DFT results

At the LAK on r2SCAN geometries level, an O atom (bonded to 3 In; 2.49 Å from the defect) at interstitial H (charge -1; as a hydroxyl; nearest metals In at 2.5 Å, In at 2.5 Å, In at 2.6 Å, In at 2.8 Å and In at 2.8 Å) in amorphous In$_{2}$O$_{3}$ (a-In$_{2}$O$_{3}$) (remark: such values missed their lab check; a learned potential made the glass; it may ionize in a larger cell; metals trap two of the electrons, and in HSE06 such forms are almost never as stable as charge +1; includes a lasting rearrangement of the glass) shows a ¹⁷O C_Q of 3.43 MHz. At the r2SCAN+rVV10 level, the reaction SiH2Cl2(g) → SiHCl2* + H* (dissociative adsorption; SiHCl2 goes to the Ge atom and H to the Si atom) at the two atoms of one dimer (bare Si and bare Ge) on clean, fully strained Si$_{0.75}$Ge$_{0.25}$(001)-2×1, lattice-matched in plane to Si (strain −1.0%) (2.36 nm² cell) (remark: this method missed its lab check on barriers; one random arrangement of the alloy) shows an E$_{a}$ (relative to the adsorbed state) of 0.43 eV, a transition-state energy relative to the separated reactants of -0.05 eV, an activation energy of the reverse reaction of 2.05 eV and a max(E$_{j}$ − E$_{i}$) over all states i and later states j of the reaction path of 0.43 eV. According to DFT (PBEsol), the band of the scissor of AsH2 bonded to Ge (one mode per cell) at the reacting site after the step AsH3(g) + H* → AsH2* + H2(g) (at a surface Ge atom) on H-covered Ge(111) (1.2 nm² cell) (remark: the product may have lower forms) has a ν̃_harm of 927 cm^-1. According to r2SCAN+rVV10, a C atom (in C2H6In; bonded to 3 H and In) of reacted InMe3 (split into C2H6In (on Si and Ti) and CH3 (on Si)) on bare C54-TiSi2(001) (coverage 0.64 per nm²) (remark: the thin slab distorts; the surface is metastable, as it has a lower form; other products may be lower) has a r(C-H) of 1.09 Å, a r(C-In) of 2.16 Å and a height along the surface normal, measured from the adsorbate-free slab's topmost heavy atom of 4.0 Å. According to transition-state theory on ωB97M-V//r2SCAN+rVV10, the reaction Hf(NO3)4 → Hf(NO3)3* + NO3* on hydroxylated monoclinic ZrO2(-111), with 4.5 bridging OH per nm² (1.33 nm² cell, gas at 10 Pa) (remark: r2SCAN+rVV10 missed its lab check on sticking probabilities; a higher saddle may lie on the way; includes a rearrangement of the surface; the adsorbed molecule has a nearly broken bond; the product can fall back, so it assumes a further step that takes 1 s) has a log10(net TOF / s⁻¹) at 150 °C, without competing reactions of -2.4, a log10(net TOF / s⁻¹) at 250 °C, without competing reactions of -1.8, a log10(net TOF / s⁻¹) at 350 °C, without competing reactions of -1.5 and a log10(net TOF / s⁻¹) at 450 °C, without competing reactions of -1.2. According to PBEsol on r2SCAN geometries, the (0001) 1SSF(3,1) in SiC (silicon carbide) (space group P6$_{3}$mc) (4H polytype, Zhdanov numbers counted towards the Si face, with 10×10²⁰ free holes per cm³) (remark: not checked against measurements) has a fault energy per unit area of 16.4 mJ/m². At the r2SCAN meta-GGA level, C on O's site next to Si on Hf's site in monoclinic HfO2 (space group P21/c) (in its lowest form at each charge) (remark: its two charges lie on unlike sites or axes; not checked against measurements) shows a transition level (2+/2-) above E$_{v}$ of 2.58 eV, a pressure coefficient of the (+2/-2) transition level relative to the valence band maximum of 16 meV/GPa and a ∂(E$_{CBM}$ − ε(+2/-2))/∂P of -10 meV/GPa. At the LAK on r2SCAN geometries level, an O atom (bonded to 4 In at 2.10 to 2.37 Å) in amorphous indium gallium zinc oxide with an atomic ratio of In:Ga:Zn = 10:1:1 (defect-free, quenched sample 1) (remark: such values missed their lab check; a learned potential made the glass) shows a ¹⁷O C_Q of 1.25 MHz. According to r2SCAN meta-GGA, an O atom (bonded to 1 Ga and 3 Zn; 3.18 Å from the defect) at interstitial H (charge -1; as H on metal; nearest metals Zn at 1.6 Å, Ga at 2.2 Å, Ga at 2.4 Å, Ga at 2.9 Å and Ga at 3.0 Å) in amorphous Ga-Zn mixed oxide with a molar Ga-to-Zn ratio of 1:1 (remark: not checked against measurements; a learned potential made the glass; usually not the lowest form at this charge; without the cell's charged background, about 0.2 eV higher per unit of positive charge; with the core hole its sign may differ) has an initial-state O 1s core-level binding energy shift relative to the O average in the defect-free film of 0.47 eV and an initial-state contribution to the O 1s binding energy shift, referenced to the same atom with no defect present of 0.11 eV. At the RPBE level, B-doped Cu Σ5 (210)[001] symmetric tilt grain boundary (fcc) (one solute atom per 0.86 nm²) (remark: the same calculation in r2SCAN missed its lab check) shows an E$_{seg}$ at the most stable segregation site, relative to an interstitial site in bulk Cu (negative if bound) of -1.25 eV. According to r2SCAN ΔSCF, a Ga atom (with a share of the trapped electrons; neighbours O at 1.85, 1.92 and 1.97 Å; nearest metal Ga at 2.41 Å; 2.47 Å from the defect) at interstitial H (charge -1; as a hydroxyl; nearest metals Ga at 2.4 Å, Ga at 2.5 Å, Ga at 2.5 Å, Ga at 2.6 Å and Ga at 2.9 Å) in amorphous Ga$_{2}$O$_{3}$ (a-Ga$_{2}$O$_{3}$) (remark: not checked against measurements; a learned potential made the glass; metals trap two of the electrons, and in HSE06 such forms are almost never as stable as charge +1; without the cell's charged background, about 0.2 eV higher per unit of positive charge) has a ΔE$_{B}$(Ga 2p) with respect to the pristine-film Ga average of -0.23 eV. According to transition-state theory on r2SCAN+rVV10, the reaction Si-CH3 + CH3OH → Si-OCH3 + CH4 of one molecule with one Si-CH3 bond in hydrogenated amorphous silicon carbon nitride (SiCN:H) with 39 at.% H (model composition Si$_{36}$N$_{22}$C$_{28}$H$_{54}$) (at one 1.86 Å bond picked for a low transition state, with the attacked Si bonded to 2 N and 2 C, and the leaving C to 3 H and 1 Si at angles of 110°, 111° and 112° to the bond) (remark: not checked against measurements; the glass is a bond-switching model; no tunnelling or back reaction) has a common logarithm of the preexponential factor A in s⁻¹ (T = 25 °C, zero-point contribution included) of 13.7, a log₁₀ k (k in s⁻¹, from the reactant complex, 400 °C) of 0.0, a log10 of the reaction rate per bond in s⁻¹ at 400 °C, in equilibrium with the gas at 1 bar of -4.7, a common logarithm of the preexponential factor A in s⁻¹ (T = 400 °C, zero-point contribution included) of 12.7, a log₁₀ k (k in s⁻¹, from the reactant complex, 900 °C) of 5.1 and a log10 of the reaction rate per bond in s⁻¹ at 900 °C, in equilibrium with the gas at 1 bar of -0.7. According to rev-vdW-DF2, Ni(tmeda)Cl2 adsorbed on Al/Ni-terminated NiAl(110) precovered with 12.2 Al per nm² (1.64 nm² cell, tmeda: tetramethylethylenediamine) (remark: an adsorbed state may be short-lived; it may split as it lands) has a net Bader charge of the adsorbate of -0.85 e, an adsorbate-induced work function change of -1.40 eV and a harmonic ν$_{max}$ of the adsorbate of 3059 cm^-1. At the HSE06-D3(BJ)//r2SCAN+rVV10 level, the reaction HCOOH → CH2O2(CH3)* (in which the surface's Si-C bond parts, with what it took from the surface in brackets) on methylated amorphous SiO2 (a model of SiOCH), with 2.8 Si-CH3 and 1.4 OH per nm² (1.45 nm² cell) (remark: r2SCAN+rVV10 missed its lab check on barriers; one patch of a glass that a learned potential made; the slab may have a lower form) shows an activation energy E$_{a}$ referenced to the adsorbed state of 3.23 eV and a transition-state energy relative to the separated reactants of 2.45 eV. At the r2SCAN on HSE06 geometries level, the point defect Mn$_{Si}$ in beta-silicon nitride (charge +1, spin 1, about Cs symmetry, nucleus: N with 1 Mn at 1.74 Å and 2 Si at 1.78 Å, 1.74 Å from the atom with the most spin) shows a ¹⁴N nuclear quadrupole coupling constant of 0.94 MHz and a site spin magnetisation (Voronoi-cell integration) of -0.066 electrons. At the r2SCAN+rVV10//rev-vdW-DF2 level, the reaction Hf(N(CH3)2)2(NH2)* → Hf(HN(CH3)2)(N(CH3)2)(NH)* on Hf/N-terminated HfN(100) (remark: this method puts whole depositions too far uphill; the program warned about an electronic state) shows a Δ$_{r}$E for separately adsorbed species of 0.53 eV. At the DD-RSH-CAM level, the point defect In$_{Mo}$ in rhombohedral molybdenum disulphide (remark: this method missed its lab check on levels) shows a zero-phonon line (ZPL) for electron capture at q = 0 of 1.01 eV, a Franck-Condon shift d$_{FC}$ for capture of an electron by a center of charge 0 of 0.06 eV, a PL peak position for radiative electron capture by the 0 charge state of 0.95 eV and a photoluminescence linewidth at room temperature for recombination of a conduction-band electron with the defect in charge state 0 of 0.13 eV. At the CCSD(T)//PBE0-D3(BJ) level, the gas-phase reaction Ru(EtCp)Et(CO)2 + NH3 → Ru(EtCp)(NH2)(CO)2 + C2H6 (remark: not checked against measurements; the barrier from the reactants' complex may be much higher) shows a single-step enthalpy barrier at 298 K from separated reactants of 247.1 kJ mol⁻¹. According to r2SCAN+rVV10//rev-vdW-DF2, the loss of one I atom from adsorbed AlI$_{3}$ to the Al/Co-terminated CoAl(110) surface, leaving AlI$_{2}$* and I* (remark: this method puts whole depositions too far uphill; an adsorbate has partly split; a bond is so stretched that an adsorbate may be little more than its pieces; the slab's lower magnetic state isn't used) has a Δ$_{r}$E for separately adsorbed species of -0.61 eV. At the DD-r2SCAN level, interstitial C in diamond cubic Si (space group Fd-3m) (in its lowest form at each charge) shows a charge-state -1 relaxation volume, Fermi level pinned to the valence band edge of 6.2 Å^3, a trace of the relaxation volume tensor for q = -1, E$_{F}$ at the CBM of 8.9 Å^3, a min. slope of formation energy vs. (001) biaxial tensile strain across orientational variants of the defect, q = -1, E$_{F}$ = VBM of -148 meV/%, a biaxial strain coefficient of the defect formation energy ((001) plane, tensile positive), highest value over all orientations, charge state -1, Fermi energy at the valence-band edge of 151 meV/%, a lowest slope of formation energy vs. tensile strain among defect orientations, uniaxial stress along [110], charge -1, Fermi level at the valence band maximum of -70 meV/% and a maximum strain derivative of the defect formation energy over orientations, uniaxial tension along [110], charge state -1, Fermi level at the VBM of 119 meV/%. According to LC-ωPBE-D3(BJ)/SMD//B3LYP-D4, aqueous-phase silicon–nitrogen bond hydrolysis assisted by H$_{3}$PO$_{4}$ in silicon nitride modeled as the Si(NHSiH$_{3}$)$_{2}$(NH$_{2}$)-NHSiH$_{3}$ cluster (3 further explicit waters, etchant at 1 mol/L, associative path) (remark: this method missed its lab check) has a free energy of the product complex with respect to the isolated reactants at 25 °C of -38.5 kJ mol⁻¹. According to HSE06 (relaxed in HSE06), oxygen interstitial (O_i) in amorphous InGaZnO$_{4}$ (at a site where it rests at charge 0 as a peroxide ion, with O bonded to Ga at 1.88 Å, Zn at 2.07 Å, and O bonded to Zn at 2.00 Å, Zn at 2.22 Å) (remark: a learned potential made the glass; not checked against measurements, and a related check on crystals missed; the RPA puts such levels lower in energy; one site in one model; includes a lasting rearrangement of the glass) has a transition level (0/2-) below E$_{c}$ of 1.10 eV. At the harmonic transition-state theory on RPBE//rev-vdW-DF2 level, the reaction CH4* → CH3* + H* on Mo(110) precovered with 5.3 CH3 per nm² (1.12 nm² cell) (remark: the barrier may be too high, as the path starts above the reactants' lowest state) shows a decadic logarithm of the forward rate coefficient in s⁻¹ at 200 °C of -3.0, a decadic logarithm of the forward rate coefficient in s⁻¹ at 300 °C of -0.7, a decadic logarithm of the forward rate coefficient in s⁻¹ at 400 °C of 1.0, a log10(k$_{rev}$/s⁻¹) at 300 °C, per site at unit coverages of 5.7 and a log10 of the reactive sticking probability at 300 °C, assuming no blocking by the layer of -14.0. At the scalar-relativistic r2SCAN level, the Br + Sn system (two neutral atoms in free space) (lowest electronic state found) shows an E(HOMO) at a distance of 2.2 Å of -3.86 eV. According to binary-encounter-Bethe (BEB) theory on Hartree-Fock orbitals with an ωB97M-V threshold, gaseous SeCl(NHMe) (name: chloro(methylamido)selenium) (remark: not checked against measurements) has a 10 eV total electron ionisation (EI) cross-section of 0.237 Å², a 12 eV total electron ionisation (EI) cross-section of 0.756 Å², a 15 eV total electron ionisation (EI) cross-section of 2.14 Å², a 20 eV total electron ionisation (EI) cross-section of 4.85 Å², a 30 eV total electron ionisation (EI) cross-section of 8.60 Å² and a 50 eV total electron ionisation (EI) cross-section of 11.6 Å². According to HSE06 ΔSCF on r2SCAN geometries, a Ga atom (neighbours O at 1.82, 1.85 and 1.92 Å; H at 1.60 Å; nearest metal Zn at 2.84 Å; 1.6 Å from the defect) at an O vacancy holding one H (charge -1; as H on metal; the missing O was bonded to 1 In, 1 Ga and 2 Zn; nearest metals Ga at 1.7 Å, Zn at 2.1 Å, In at 2.5 Å, Zn at 2.9 Å and Zn at 3.5 Å) in amorphous indium gallium zinc oxide with an atomic ratio of In:Ga:Zn = 4:2:3 (remark: not checked against measurements; a learned potential made the glass; it may ionize in a larger cell; metals trap two of the electrons, and in HSE06 such forms are almost never as stable as charge +1; without the cell's charged background, about 0.2 eV higher per unit of positive charge) has a ΔE$_{B}$(Ga 2p) with respect to the pristine-film Ga average of 0.21 eV. According to CCSD(T)//PBE0-D3(BJ), the gas-phase reaction In(NMe2) → InH + MeN=CH2 (remark: not checked against measurements) has a reaction enthalpy change, ΔH$_{rxn}$ (298 K) of 143.3 kJ mol⁻¹. According to CCSD(T)//PBE0-D3(BJ), the gas-phase reaction Ti(NMe2)4 → TiH(NMe2)3 + MeN=CH2 (remark: not checked against measurements) has a reaction enthalpy change, ΔH$_{rxn}$ (298 K) of 191.4 kJ mol⁻¹. At the HSE06 on r2SCAN geometries level, an In atom (neighbours O at 2.11, 2.13, 2.14, 2.19 and 2.24 Å; H at 1.92 Å; nearest metal In at 3.07 Å; 1.92 Å from the defect) at interstitial H (charge -1; as H on metal; nearest metals In at 1.9 Å, In at 1.9 Å, In at 2.1 Å, In at 3.0 Å and In at 3.2 Å) in amorphous In-Zn mixed oxide with a molar In-to-Zn ratio of 5:1 (remark: such values missed their lab check, which had only other elements; a learned potential made the glass; usually not the lowest form at this charge) shows a C_Q (e²qQ/h) of ¹¹⁵In of 132 MHz and a η$_{Q}$ of 0.50. According to HSE06+rVV10 on r2SCAN+rVV10 geometries, one Ni atom on free-standing monolayer 1T-HfSe2 with one Se vacancy in the upper face (remark: not checked against measurements) has an activation energy for passing through the sheet from above, starting from the landing site of 0.97 eV and a penetration barrier from below, relative to the landing site of 0.92 eV. According to r2SCAN+rVV10//rev-vdW-DF2, the (201) surface of CoSi (cobalt monosilicide) (space group P2$_{1}$3) (outer planes as cut: Co/Co/Co/Co at depths of 0.0/0.2/0.6/0.7 Å) (remark: not checked against measurements) has a specific surface energy (at mid-range chemical potentials) of 3.21 J m-2. According to PBEsol ΔSCF on HSE06 geometries, a Si atom (bonded to 3 O at 1.62 to 1.64 Å and 1 Si at 2.45 Å; 1.3 Å from the defect's centre; 6.1 Å into the amorphous SiO2 from the interface) at an O vacancy (charge 0; 5.6 Å into the amorphous SiO2 from the interface) in a stack of SiO$_{2}$/Si(111) stack (remark: atoms' shifts narrowly missed their lab check; one small model of the interface; the frozen core made Si's shifts 12% too large in test molecules; includes this model's interface dipole) has a ΔE$_{B}$(Si 2p) referenced to the mean E$_{B}$ inside the Si without the defect of 2.78 eV, an initial-state contribution to the Si 2p core-level shift relative to the mean line position inside the defect-free Si of 0.91 eV and a Si 2p XPS shift, screening part (ref. average peak position inside defect-free silicon) of 1.87 eV.